DFT results

Q: What does ωB97M-V/SMD//B3LYP-D4 with no outer waters give for [Ag(C2H3O2)2]⁻ dissolved in water (linear, singlet, ligand bound by 2 carboxyl O; ligand, in any protonation state: acetate)?
A: The Ag IAO atomic charge is 0.66 e and the mean intrinsic atomic orbital charge per acetate ligand is -0.83 e.